Simulation summary

| formula | space group | functional | formation energy per atom [eV/atom] |
|---|---|---|---|
| ScPO4 | Cmmm | DFT (LDA) | -2.81 |